{"formula": "GaBP2", "sg": "R3m", "case": "(11-20) surface, 7.1 Å film", "xc": "r²SCAN", "average nearest-neighbor distance [Å]": 2.035, "vertical distance between the film's topmost and bottommost nuclei [Å]": 6.184, "shortest interatomic distance [Å]": 1.927}
{"formula": "PbCdSSe (11-20)", "sg": "R3m", "case": "6.0 Å thick film", "xc": "GGA-PBEsol", "average nearest-neighbor distance [Å]": 2.544, "vertical distance between the film's topmost and bottommost nuclei [Å]": 5.253, "shortest interatomic distance [Å]": 2.425}
{"formula": "LuLa (11-20)", "sg": "P-6m2", "case": "5.3 Å thick film", "xc": "GGA-PBEsol", "average nearest-neighbor distance [Å]": 3.330, "vertical distance between the film's topmost and bottommost nuclei [Å]": 3.654, "shortest interatomic distance [Å]": 3.257}
{"formula": "ordered Hf0.8Ti0.2C (100)", "sg": "C2/m", "case": "9.3 Å thick film", "xc": "GGA-PBEsol", "average nearest-neighbor distance [Å]": 2.150, "vertical distance between the film's topmost and bottommost nuclei [Å]": 8.089, "shortest interatomic distance [Å]": 1.989}
{"formula": "ordered W0.5Mo0.5O3", "sg": "Amm2", "case": "ultrathin sheet, 1-layer-thick film", "xc": "rVV10", "average nearest-neighbor distance [Å]": 1.815, "height difference Δz between the highest and lowest atoms [Å]": 6.480, "length of lattice vector a [Å]": 3.760, "unit-cell parameter b [Å]": 3.791}
{"formula": "ordered Ge0.5Si0.5O2 (100)", "sg": "Cmmm", "case": "6.1 Å thick film", "xc": "GGA-PBEsol", "average nearest-neighbor distance [Å]": 1.742, "vertical distance between the film's topmost and bottommost nuclei [Å]": 5.800, "shortest interatomic distance [Å]": 1.661}
{"formula": "2H-VS2", "case": "ultrathin sheet, 2L", "xc": "PBE+D3(BJ)", "average nearest-neighbor distance [Å]": 2.349, "height difference Δz between the highest and lowest atoms [Å]": 8.855, "average layer-to-layer distance [Å]": 5.861}
{"formula": "trigonal Te (10-11)", "case": "8.5 Å thick film", "xc": "LDA", "average nearest-neighbor distance [Å]": 2.849, "vertical distance between the film's topmost and bottommost nuclei [Å]": 6.791, "shortest interatomic distance [Å]": 2.715}
{"formula": "alpha-quartz SiO2 (0001)", "case": "5.4 Å thick film", "xc": "GGA-PBEsol", "average nearest-neighbor distance [Å]": 1.575, "vertical distance between the film's topmost and bottommost nuclei [Å]": 4.472, "shortest interatomic distance [Å]": 1.520}
{"formula": "Al3PN2 (110)", "sg": "Cmc21", "case": "15.1 Å thick film", "xc": "GGA-PBE", "average nearest-neighbor distance [Å]": 1.975, "vertical distance between the film's topmost and bottommost nuclei [Å]": 14.23, "shortest interatomic distance [Å]": 1.807}
{"formula": "TaInSe2", "sg": "P-6m2", "case": "(11-20) surface, 10.2 Å film", "xc": "GGA-PBEsol", "average nearest-neighbor distance [Å]": 2.633, "vertical distance between the film's topmost and bottommost nuclei [Å]": 8.700, "shortest interatomic distance [Å]": 2.442}
{"formula": "Hf2VRh (110)", "sg": "P4/mmm", "case": "6.8 Å thick film", "xc": "GGA-PBEsol", "average nearest-neighbor distance [Å]": 2.718, "vertical distance between the film's topmost and bottommost nuclei [Å]": 4.535, "shortest interatomic distance [Å]": 2.646}
{"formula": "CdHgSSe (11-20)", "sg": "R3m", "case": "4.2 Å thick film", "xc": "LDA", "average nearest-neighbor distance [Å]": 2.465, "vertical distance between the film's topmost and bottommost nuclei [Å]": 2.723, "shortest interatomic distance [Å]": 2.426}
{"formula": "KBiS2", "sg": "R-3m", "case": "(10-10) surface, 6.0 Å film", "xc": "r²SCAN", "average nearest-neighbor distance [Å]": 2.715, "vertical distance between the film's topmost and bottommost nuclei [Å]": 6.067, "shortest interatomic distance [Å]": 2.446}
{"formula": "NbVO5", "sg": "Cm", "case": "(010) surface, 7.4 Å film", "xc": "GGA-PBEsol", "average nearest-neighbor distance [Å]": 1.725, "vertical distance between the film's topmost and bottommost nuclei [Å]": 6.314, "shortest interatomic distance [Å]": 1.600}
{"formula": "ordered KCl0.6Br0.4 (100)", "sg": "Immm", "case": "9.0 Å thick film", "xc": "GGA-PBEsol", "average nearest-neighbor distance [Å]": 3.049, "vertical distance between the film's topmost and bottommost nuclei [Å]": 6.920, "shortest interatomic distance [Å]": 3.006}